* GaInNAs (#31), -3% biaxial strain in the (001) plane: r2SCAN+SOC theoretical band-gap energy 0.00 eV